First-principles data

With DFT-HSE06, we obtain for YAgTe2 [P-421m, no. 113] a theoretical VBM–CBM gap of 1.45 eV.

Calculations on LaIr2GeP [P4/nmm] with DFT-r2SCAN yield a theoretical VBM–CBM gap of 0.00 eV.

With DFT-r2SCAN, we obtain for La4Ag3Si [P4/mmm] a theoretical VBM–CBM gap of 0.00 eV.

With DFT-r2SCAN, we obtain for Nb4V2Si5 [Ibam, no. 72] a theoretical VBM–CBM gap of 0.00 eV.

Calculations on C3H5KN2O5 [Pnnm, no. 58] with DFT-HSE06 yield a theoretical VBM–CBM gap of 4.80 eV.

Calculations on Li2MnV2S6 [C2/m, no. 12] with DFT-HSE06 yield a theoretical VBM–CBM gap of 0.05 eV.

With r2SCAN+rVV10, we obtain for ScMgBi2 [R3m, no. 160] a theoretical VBM–CBM gap of 0.00 eV.

With DFT-HSE06, we obtain for Pb3Se2At2 [C2/m, no. 12] a theoretical VBM–CBM gap of 1.54 eV.

With DFT-HSE06, we obtain for NaLiTa2S4 [P-3m1] a theoretical VBM–CBM gap of 1.07 eV.

With DFT-r2SCAN, we obtain for Zr3CoGa5 [P-62m, no. 189] a theoretical VBM–CBM gap of 0.00 eV.

With DFT-r2SCAN, we obtain for BaCuInSn2 [Imm2, no. 44] a theoretical VBM–CBM gap of 0.00 eV.

With DFT-HSE06, we obtain for Rb3V(PO4)2 [P-3m1, no. 164] a theoretical VBM–CBM gap of 3.08 eV.